Calculated properties

## wurtzite aluminium nitride, magnesium on the aluminum site neighboring yttrium on the aluminum site (Mg(Al)–Y(Al)), in its lowest form at each charge
HSEsol results
remark: not checked against measurements
(1+/0) donor level above the valence band: 0.06 eV
∂(ε(+1/0) − E_VBM)/∂P: -3 meV/GPa
pressure coefficient of the (+1/0) transition level relative to the conduction band, as depth below the CBM: 45 meV/GPa

## boron nitride (F-43m, #216), native boron interstitial (B(i)), net spin 0 μB at charge +3 and 1 μB at charge +2
r²SCAN results
remark: one charge is never the lowest (negative U); such values missed their lab check
structural relaxation energy of the q = +3 state from the atomic positions of the q = +2 state: 2.13 eV

## α-cristobalite SiO2(101) with 4.9 OCH3 per nm², band of the O-C stretch of CH3 bonded to O (mixed with the Si-O stretch of O bonded to C and Si; 8 modes per cell), 1.6 nm² cell
rev-vdW-DF2 results
average length of the stretching bonds: 1.433 Å

## a bilayer of GaSe-type GaInS2 (S-Ga-In-S from the bottom) on SnS2 in AbC BaaB stacking, sites lettered from the bottom, anions in capitals, strained to a common lattice
HSE06-D3(BJ) on r2SCAN+rVV10 geometries results
remark: not checked against measurements; sensitive to the layer spacing, which this method didn't relax
energy relative to AbC AccA stacking: 2.15 meV per unit cell

## bilayer of GaSe-type In2SeTe (Se-In-In-Te from the bottom) midway between AbbA BaaB and AbbA CbbC stacking, sites lettered from the bottom, anions in capitals
optB86b-vdW results
remark: not checked against measurements
electrostatic potential of the top vacuum region relative to the bottom one: 520.1 mV

## SiH2I2* on Si-terminated tetragonal WSi2(112) with O* preadsorbed at 12.9 nm⁻², 1.24 nm² cell
optB88-vdW//rev-vdW-DF2 results
remark: the same calculation in rev-vdW-DF2 missed its lab check on clean surfaces; the surface itself rearranges; it may split as it lands; may include a further rebuilding of the surface; it binds differently on the clean surface
change in adsorption energy relative to the clean surface (positive = weaker binding): -0.27 eV

## indium zinc oxide (amorphous, 2 In per 1 Zn), Zn atom (bonded to 4 O; 3.36 Å from the defect) at interstitial H (charge +1; as a hydroxyl; nearest metals Zn at 2.4 Å, In at 2.8 Å, In at 2.8 Å, In at 2.9 Å and In at 3.2 Å)
r²SCAN results
remark: such values missed their lab check; a learned potential made the glass
⁶⁷Zn quadrupole coupling C_Q (eQV_zz/h): -15.5 MHz
quadrupolar asymmetry: 0.31

## alpha-germanium, gallium substitutional neighboring a nitrogen substitutional (Ga(Ge)–N(Ge)), in its lowest form at each charge
DD-r2SCAN results
minimum principal component of the elastic dipole tensor for q = 0 (positive = expansive): -11.9 eV
intermediate eigenvalue of the elastic dipole tensor in charge state 0 (positive for lattice expansion): -11.9 eV
P_1 in the 0 charge state (elastic dipole principal values ordered P_1 ≥ P_2 ≥ P_3, positive for dilatation of the crystal): -11.6 eV

## clean Rh(111), ordered monolayer of the alcohol C12H26O (R-OH → RO* + ½ H2, R = dodecyl), 4.02 molecules per nm², 1 per cell
rev-vdW-DF2 results
remark: this kind of calculation missed its lab check
monolayer height, measured from the uncoated surface's highest atom to the molecules' highest atom with H omitted: 12.1 Å

## shorted capacitor of polar (Pca21) Hf0.5Zr0.5O2 (001) on Ti-ended TiN(111) and under Au(111), 8 cation planes thick, ordered alloy, rock-salt TiN and fcc Au strained to fit the film, abrupt single-domain model, polarization counted from cubic fluorite, polarized away from the top interface
TASK on r2SCAN+rVV10 geometries results
remark: not checked against measurements; the film became distorted at an interface
out-of-plane electric field in the film (negative when opposite to the polarization): -12.1 MV/cm

## indium gallium oxide (amorphous, 1 In per 5 Ga), Ga atom (bonded to 4 O; to 5 O without the defect; 2.05 Å from the defect) at an O vacancy (charge +2; the missing O was bonded to 1 In and 2 Ga; nearest metals Ga at 2.1 Å, Ga at 2.4 Å, In at 2.5 Å, Ga at 3.6 Å and Ga at 3.6 Å)
r²SCAN results
remark: not checked against measurements; a learned potential made the glass; includes a lasting rearrangement of the glass; without the cell's charged background, about 0.2 eV higher per unit of positive charge; with the core hole its sign may differ
Ga 1s binding energy shift without final-state effects, relative to the Ga average in the defect-free film: 0.64 eV
Ga 1s binding energy shift in the initial-state approximation, relative to the same atom without the defect: 0.44 eV

## Ta2AlC (P63/mmc), Li on Al's site
optB86b-vdW on r2SCAN geometries results
remark: not checked against measurements
solution energy of Li relative to bulk Li and bulk Al: 1.18 eV